compound	space group	case	method	remark	theoretical band gap [eV]	experimental value
ordered Al0.25In0.75P0.5As0.25Sb0.25	No. 1	-	PBEsol+D3	-	0.52	-
Pb3MgSnS5	R3m	on the lattice of Pb3CdSnS5	r2SCAN-L	-	0.51	-
InHfF5	No. 44	-	vdW-DF	-	4.03	-
Al4N3P	No. 6	-	r2SCANh	-	1.62	-
TaPd2	Cmcm	-	HISS	doubtful	0.00	-
CoSi	Pnma	+2.4% biaxial strain in the (001) plane, other dimensions held	HSE	-	0.00	-
Pd4Au	No. 71	(010) in-plane biaxial strain of +0.5%	HSE	-	0.00	-
HfSSe	No. 156	P = 8 GPa	LDA	-	0.00	-
2H-NbS2	-	+1% axial strain in the [11-20] direction	HSE06+D3(BJ)	-	0.00	unstrained NbS2 (2H, P63/mmc): band gap 0 eV (a metal, no gap)
RbCuTe	No. 187	-	CAM-B3LYP	-	4.06	-
PdPt5Cu2	I4/mmm	-	HSE	-	0.00	-
Mn4Pd4Ge	No. 139	-	WC	not the ground state	0.00	-
Y2CuAgSn	No. 6	-	HSE	-	0.00	-
ScAu2Sb	No. 139	-	HISS	-	0.00	-
NaTl-type LiAl	-	(110) in-plane biaxial strain of +0.75%	HSE	-	0.00	unstrained LiAl (NaTl type, Fd-3m): band gap 0 eV (metallic, no gap)
Na2LiBrI2	No. 63	-	GW (G0W0@r2SCAN)	-	6.15	-
Ba3Sc2ZrO9	No. 164	(11-20) in-plane biaxial strain of +1.5%	HSEsol+SOC	-	0.00	-
ZnGeN2	No. 166	(10-10) in-plane biaxial strain of +2%	HLE17	-	1.10	unstrained ZnGeN2 (Pna21): band gap 3.2 eV
CdGaSbSe	No. 160	(0001) in-plane biaxial strain of -3%	HSE	-	0.80	-
Zr2RuN3	P-3m1	on the lattice of Zr2NbN3	r²SCAN	-	0.00	-
SrCdAsI	No. 166	(0001) in-plane biaxial strain of -1%	HSE06+D3(BJ)	-	1.70	-
H2Pb2SOI2	No. 8	-	r2SCAN+rVV10	-	2.17	-
Pb3S2Se	No. 71	-	optB88-vdW	-	0.59	-
TiW2Co	Imm2	-	HSEsol	-	0.00	-
ordered Mg0.5Cd0.5Sc	No. 123	-	LDA	-	0.00	-
ordered Sc0.5Al0.5N	No. 123	under biaxial strain of +1.6% in the (001) plane, other dimensions fixed	HSE	-	1.87	-
ordered Mg0.5Cd0.5Y	No. 99	-	HSE	-	0.00	-
TiFeCoSi	F-43m	-	GGA-PBEsol	-	0.00	-
Cu2ZnZrSe4	No. 82	-	HSE	-	1.86	-
In3AlSbP3	Pmm2	on the lattice of In3AlAsP3	HSE	-	1.41	-
ZrMoGe4	Cmmm	on the lattice of WMoGe4	HISS	-	0.00	-
La2Ir	No. 58	-	r²SCAN	-	0.00	-